Calculated properties

| Formula | Method | Remark | Surface reaction energy ΔE, each adsorbate in its own cell [eV] |
|---|---|---|---|
| O-transfer step from adsorbed OBO to the Mo(110) surface, OBO* → BO* + O* | rev-vdW-DF2 | not checked against measurements | -0.56 |
| CH3CHC(C)O* + O* → CH2CHC(C)O* + OH* step on the (10-15) surface of Ru | r²SCAN+rVV10//rev-vdW-DF2 | not checked against measurements | 0.08 |